Simulation summary

Task: estimate the r²SCAN result for NbPdAl₂ (P4/mmm, No. 123).
Answer: volume per atom 15.4 Å^3/atom

Q: What does r²SCAN give for LaNi5In7 (Imm2)?
A: The volume per atom is 18.0 Å^3/atom.